First-principles data

Task: estimate the r²SCAN+rVV10 result for the band of the O-H stretch of weakly hydrogen-bonded OH bonded to Si (the 3rd highest in wavenumber of 3 such; one mode per cell) at the reacting site after the step Hf-O-H* + TiCl4 → Hf-O-TiCl3* + HCl (earlier: HfCl4 binds at O-H and loses Cl as HCl, then H2O replaces the grafted group's Cl with OH, releasing HCl (three times)) on α-cristobalite SiO2(101) with 4.9 single silanols per nm² (1.6 nm² cell) (remark: not checked against measurements; the product may have lower forms).
Answer: IR intensity per cell with the field normal to the surface 190 km/mol